With PBEsol+D3(BJ), we obtain for the (001) facet of rock-salt CaTe (9.4 Å film) (remark: doubtful: it includes the strain energy of another functional's geometry) an E_surf of 0.6 J/m2.

With CHGNet 0.3.0 (machine-learned potential), we obtain for the (11-20) facet of layered LiCoO₂ [R-3m, rhombohedral] (7.1 Å film) an E_surf of 0.8 J/m2.

Calculations on the (100) facet of Rh₃Te₂ [Cmcm, orthorhombic] (7.4 Å film) with DFT-PBE (remark: doubtful: it includes the strain energy of another functional's geometry) yield an E_surf of 0.6 J/m2.

Calculations on the (0001) facet of A-type Lu₂O₃ [P-3m1, trigonal] (11.5 Å film) with PET-OMat-S+D3(BJ) (machine-learned potential) yield an E_surf of 1.1 J/m2.

Calculations on the (0001) facet of corundum-type In₂O₃ [R-3c, rhombohedral] (12.3 Å film) with MACE-MPA-0+D3(BJ) (machine-learned potential) yield an E_surf of 1.5 J/m2.

With SevenNet-0 (machine-learned potential), we obtain for the (11-20) facet of HfMoN₂ [P-6m2, hexagonal] (7.2 Å film) an E_surf of 0.5 J/m2.

Calculations on the (010) facet of ordered GaP₀.₄As₀.₆ [Cm, monoclinic] (5.9 Å film) with DFT-PBEsol yield an E_surf of 0.8 J/m2.

With MACE-MPA-0 (machine-learned potential), we obtain for the (10-10) facet of TaN [P-62m, hexagonal] (10.5 Å film) an E_surf of 2.7 J/m2.

Calculations on the (0001) facet of AgCu₃O₂ [R-3m, rhombohedral] (9.4 Å film) with MACE-MPA-0 (machine-learned potential) yield an E_surf of 0.3 J/m2.

With DFT-r2SCAN, we obtain for the (110) facet of RuNiCu [I4mm, tetragonal] (9.1 Å film) (remark: doubtful: it includes the strain energy of another functional's geometry) an E_surf of 2.4 J/m2.

With DFT-PBE, we obtain for the (100) facet of Al₃P₂As [I-4m2, tetragonal] (9.9 Å film) an E_surf of 0.8 J/m2.

With DFT-PBEsol, we obtain for the (11-20) facet of NiAs-type ZrTe (3.7 Å film) an E_surf of 0.9 J/m2.